DFT results

| Compound | Symmetry | Case | Method | Remark | Result |
|---|---|---|---|---|---|
| reaction Ir(cod)* → Ir(cyclo[CCH2CH2CHCHCH2CH2CH])* + H* on Ir(211) | - | cod: 1,5-cyclooctadiene | rev-vdW-DF2 | this method puts whole depositions too far uphill | reaction energy (each species adsorbed separately) -0.63 eV |
| a-InGaZnO4 (cooling rate 270 K/ps) | - | O atom (bonded to 1 In and 3 Zn at 1.94 to 2.13 Å), defect-free, quenched sample 1 | r²SCAN with semicore states | such values missed their lab check; a learned potential made the glass | quadrupole coupling C_Q of ¹⁷O -2.23 MHz |
| O at an interstitial site in a-Ga2O3 | - | at a site where it rests at charge 0 as a peroxide ion, with O bonded to Ga at 1.95 Å, Ga at 2.01 Å, and O bonded to Ga at 2.02 Å, Ga at 2.13 Å | r2SCAN meta-GGA | a learned potential made the glass; not checked against measurements, and a related check on crystals missed; a single hole may be bound too weakly; one site in one model | transition level below conduction band (0/-1) 0.83 eV; transition level below conduction band (-1/-2) 1.66 eV; transition level above valence band (0/-1) 1.46 eV; transition level above valence band (-1/-2) 0.63 eV |
| CsCl-type LuMg | - | r2SCAN structure | LAK + Boltzmann transport with a constant relaxation time | the same calculation in r2SCAN missed its lab check on Hall coefficients for a constant mean free path; the mean Hall coefficient's sign depends on the scattering that is assumed | ordinary weak-field Hall coefficient at 295 K (negative if electron-like) -0.676 ×10⁻¹⁰ m³/C |
| gas-phase reaction BCl2(NHiPr) → BHCl2 + HN=CMe2 | - | - | CCSD(T)//PBE0-D3(BJ) | not checked against measurements | reaction enthalpy at 298 K 211.1 kJ/mol |
| scandium-doped TiO2 anatase with interstitial lithium (1 Sc in place of Ti and 1 Li_int in 8 formula units) | - | lowest arrangement found, stress-free, space group Cmm2, the ideal anatase cell's axes a ≤ b | DFT-LDA | not checked against measurements; functionals give different space groups; includes local shifts around the defects | mean polar displacement of Ti along a 0.000 Å; mean polar displacement of Ti along b 0.000 Å; mean polar displacement of Ti along c 0.003 Å |
| Si | - | niobium at an interstitial site, charge 0, spin 1/2, about C3v symmetry, nucleus: Si with 4 Si at 2.31 to 2.35 Å, 4.84 Å from the atom with the most spin | r²SCAN on HSE06 geometries | sensitive to the k-mesh | net spin on the atom (in its Voronoi cell) 0.032 electrons |
| methylated amorphous SiO2 (a model of SiOCH), with 2.8 Si-CH3 and 1.4 OH per nm², carrying the product of O-H* + Ru(tmm)(CO)3 → O-Ru(CO)3(tmm·H)* | - | H2 adsorbed, 1.45 nm² cell | transition-state theory on optB88-vdW//r²SCAN+rVV10 | not checked against measurements; one patch of a glass that a learned potential made; the precursor's own reaction is doubtful; the slab may have a lower form | log10 of the rate constant of molecular desorption in s⁻¹ (150 °C) 12.6; log10 of the rate constant of molecular desorption in s⁻¹ (250 °C) 12.6; log10 of the rate constant of molecular desorption in s⁻¹ (350 °C) 12.6; log10 of the rate constant of molecular desorption in s⁻¹ (450 °C) 12.6 |
| CH2CHCH2 adsorbate on Ni-terminated δ-Ni2Si(100) (lattice axes b < a < c) | - | - | optB88-vdW//rev-vdW-DF2 | the same calculation in rev-vdW-DF2 missed its lab check | formation energy (against CH4(g) and H2(g)) 1.95 eV |
| polar Pca2₁ Hf0.5Zr0.5O2 with cation-site Nb and anion-site N fractions of 12.5% and 6.25% respectively | - | stress-free, one quasi-random Hf14Zr14Nb4O60N4 cell, lowest unconstrained path found for polarization reversal in 32 formula units | DFT-LDA | not checked against measurements | switching barrier 49.4 meV per formula unit |
| Mo | Im-3m | Co impurity on the (110) surface, unreconstructed, with the step along [1-11], on the vicinal (5 4 -1) surface with terraces 11.5 Å wide, one Co per 8.1 Å of step, relative to Co in place of a top-layer Mo atom in the terrace's middle | RPBE on rescaled PBEsol geometries | not checked against measurements; a single point with large forces left, so relaxing it would change the energy | site energy (in place of a step-edge Mo atom) -0.26 eV; site energy (in place of a top-layer Mo atom at the step's foot) 0.42 eV; site energy (attached to the step as an adatom, with the extra Mo atom at the bulk's energy) -0.03 eV; site energy (as an adatom on the terrace, with the extra Mo atom at the bulk's energy) 0.34 eV |
| the gas-phase ion-pair formation e⁻ + BH(NEtMe) → BH⁻ + NEtMe⁺ (rearranged) + e⁻ | - | - | ωB97M-V//ωB97X-D3(BJ) | not checked against measurements | thermochemical threshold energy at 0 K 9.59 eV |
| substitutional Ti on the Ru site at the Σ3 (112)[1-10] symmetric tilt grain boundary of CsCl-type RuAl | - | substituting for Ru 1.3 Å from the boundary plane, one solute atom per 0.87 nm² | r2SCAN meta-GGA | not checked against measurements; the host has moments that may be an artifact | segregation energy from a substitutional site in bulk RuAl (negative if bound) -0.82 eV |
| Ti2AlC | P6_3/mmc | bound H–vacancy pair, with the vacancy on the Ti site,, H next to 3 Ti, one Al atom moved from its own site to a site of Ti | r2SCAN meta-GGA | not checked against measurements; the lone vacancy reconstructs, with one Al atom moved from its own site to a site of Ti | binding energy of interstitial H to the vacancy (positive if they attract, without zero-point energy) 0.81 eV; binding energy of interstitial H to the vacancy (positive if they attract, with zero-point energy) 0.85 eV |
| hafnon (HfSiO4) | - | nitrogen substituting for oxygen, charge +3, spin 1, about C1 symmetry, nucleus: Hf with 8 O at 2.00 to 2.68 Å, 3.66 Å from the atom with the most spin | PBEsol on HSE06 geometries | this charge is never the stable one; a lower, rearranged state exists | net spin on the atom (in its Voronoi cell) 0.009 electrons |
| amorphous HfO2 with 6.7 OH per nm², after replacing 3.3 OH per nm² by Cl | - | removal of one surface atom as HfCl4(g), 1.20 nm² cell | rev-vdW-DF2//r²SCAN+rVV10 | not checked against measurements; a rebuilt layer, which a real surface needn't reach; an upper bound; one patch of a glass that a learned potential made | removal energy (at the easiest site found, with any ligands taken from the surface) 6.73 eV |
| OSG (SiCOH) with one methyl group per three Si atoms (modeled as Si30C10O55H30) | - | one H2 molecule, at one cell's lowest site, centred 2.37 Å from the nearest atom of the undisturbed glass, closest contact H to H 2.55 Å | r²SCAN on r²SCAN+rVV10 geometries | not checked against measurements; the glass is a bond-switching model | solution energy (from the free gas, negative if bound) -0.03 eV |
| Ti(CH3CH(CH2)O) adsorbed on Si/Ti-terminated C54-TiSi2(131) (axes a < b < c) | - | - | rev-vdW-DF2 | - | shortest bond from adsorbate Ti to surface Si 2.53 Å; shortest bond from adsorbate Ti to surface Ti 2.87 Å; shortest bond from adsorbate O to surface Ti 1.92 Å; longest Ti-C bond length within the adsorbate 2.58 Å; C-C bond length within the adsorbate 1.51 Å; Ti-O bond length within the adsorbate 1.98 Å |
| Rh_Pd in free-standing monolayer penta-PdSe2 | - | - | r²SCAN+rVV10 + SOC | such values missed their lab check | transition level above valence band (0/-1) 1.06 eV; transition level below conduction band (0/-1) 0.55 eV; transition level relative to the vacuum level (0/-1) -4.55 eV |
| gas-phase dissociative electron attachment e⁻ + SiI(OMe)2 → SiI(OMe) + OCH3⁻ | - | - | PBE0-D3(BJ)//ωB97X-D3(BJ) | not checked against measurements | thermochemical threshold energy at 0 K 1.51 eV |
| the aqueous cleavage of the Si-Si bond of Si(OSiH3)2(SiH3)-SiH3 (a cluster model of silicon under its native oxide) by HF | - | 3 further explicit waters, etchant at 1 mol/L, associative path | ωB97M-V/C-PCM//B3LYP-D4 | this method missed its lab check | Gibbs energy of the reactant complex relative to the separated reactants (25 °C) 39.7 kJ/mol; Gibbs energy of the first transition state relative to the separated reactants (Si-F forms and 2 H transfers, 25 °C) 65.8 kJ/mol; Gibbs energy of the intermediate relative to the separated reactants (adduct, 25 °C) 61.3 kJ/mol; Gibbs energy of the second transition state relative to the separated reactants (Si-Si breaks and 2 H transfers, 25 °C) 94.5 kJ/mol; Gibbs energy of the product complex relative to the separated reactants (25 °C) -100.0 kJ/mol |
| a single Rh adatom on Rh(111) with Ru in a quarter of its top layer | - | - | r²SCAN+rVV10 | not checked against measurements; the program warned about an electronic state; the slab's magnetism may be an artefact; the added element's arrangement is assumed | hopping diffusion barrier in the easiest direction 0.463 eV |
| β-Si3N4(0001) with 6.0 NH2 and 6.0 NH per nm² | - | band of the symmetric N-H stretch of weakly hydrogen-bonded NH2 bonded to Si (3 modes per cell) at the reacting site before the step N-H* + Si(nPr)Cl3 → N-Si(nPr)Cl2* + HCl, 1.5 nm² cell | r²SCAN+rVV10 | - | mean length of the stretching bonds 1.011 Å; Cartesian force constant between the bond's two atoms (along the bond) 41.8 eV/Å²; hydrogen-bond length from H to N 2.24 Å |
| Mo interstitial in amorphous SiBCN with an H content of 8% | - | mean over cells' lowest sites | HSE06 on r²SCAN geometries | not checked against measurements; the glass is a bond-switching model; the guest binds to a flaw of the glass in some cells | transition level above valence band (+1/0) 1.25 eV |
| AlAs | - | iron substituting for aluminum | HSE06 hybrid DFT | a further charge may be stable; this method missed its lab check | highest stable charge 0.00 e; lowest stable charge -1 e |
| 4H-SiC | - | sulfur substituting for carbon, on the hexagonal site of C, net spin 1 μB at charge +1 and 0 μB at charge 0 | HSE06 hybrid DFT | such values missed their lab check | emission width at 0 K (hole capture at charge 0) 0.48 eV |
| reaction 2 Co(acac)3(g) + 9 Al(CH3)3(g) → Co2Al9(s) + 1/2 CH3CHCH2(g) + 27/2 C2H4(g) + 12 CO(g) + 33/2 CH4(g) | - | acac: acetylacetonate | rev-vdW-DF2 | this method missed its lab check, putting depositions too far uphill | electronic reaction energy 12.52 eV; reaction free energy with each gas at 1 bar (200 °C) -8.68 eV; reaction free energy with each gas at 1 bar (300 °C) -12.75 eV; reaction free energy with each gas at 1 bar (400 °C) -16.73 eV |
| Al/Sc-terminated Al3Sc(111) with adsorbed CH3OH | - | - | rev-vdW-DF2 | this method missed its lab check | adsorption energy (negative if bound) -0.90 eV; formation energy (against CH4(g), H2O(g) and H2(g)) 0.28 eV |
| aqueous species Cr(C2H7NO)(H2O)5³⁺ | - | octahedral, quartet, ligand bound by 1 alcohol O, protonated at amine N; ligand, in any protonation state: ethanolamine | ωB97M-V/SMD//B3LYP-D4 with no outer waters | - | intrinsic atomic orbital charge on Cr 1.56 e; intrinsic atomic orbital charge on the ethanolamine ligand 0.48 e; mean intrinsic atomic orbital charge per water ligand 0.19 e; intrinsic atomic orbital charge on the most positive H 0.449 e; spin population on Cr 2.89 |
| bare W(110) | - | reaction RuCpEt(CO)2 → C9H9O2Ru* + H* (by C-H scission; RuCpEt(CO)2 = dicarbonyl(cyclopentadienyl)(ethyl)ruthenium), 1.13 nm² cell | RPBE//r²SCAN+rVV10 | not checked against measurements | reaction energy (from the separated reactants to the adsorbed products, with the surface annealed) -1.95 eV |
| CC(C)CHCHCC* on Ru(10-15) | - | - | r²SCAN+rVV10//rev-vdW-DF2 | the same calculation in rev-vdW-DF2 missed its lab check | formation energy (against CH4(g) and H2(g)) 7.74 eV |
| gaseous Te(OH) | - | name: hydroxotellurium | ωB97X-D3(BJ) | - | zero-point energy 0.343 eV |